monoclinic HfO2 (space group P2_1/c), W_Hf-V_Hf associate, charge -3, spin 1/2, about C1 symmetry, nucleus: O with 1 W at 1.96 Å and 2 Hf at 2.09 to 2.15 Å, 1.96 Å from the atom with the most spin by HSE06 -> ¹⁷O HFC principal value Aii (lowest in magnitude) 5.29 MHz, ¹⁷O A-tensor eigenvalue of intermediate magnitude 6.38 MHz, ¹⁷O HFC principal value Aii (greatest in magnitude) -11.3 MHz, core contribution to the ¹⁷O Fermi contact term 2.65 MHz